Computed values

LaNi2In in Pmma, Pb substituting for In, 1 in 8 by PBEsol → average DOS within approximately ±0.4 eV of the Fermi level 0.660 states/eV per atom
C15 TaV2 in Fd-3m, Nb substituting for Ta, 1 in 8 by optPBE-vdW → substitution energy 0.18 eV